Simulation summary

orthorhombic SnCsClI₂ [Pmmm, no. 47], uniaxially strained by -1% along [010] / PBE+D3(BJ) / average electron effective mass 0.82 m_0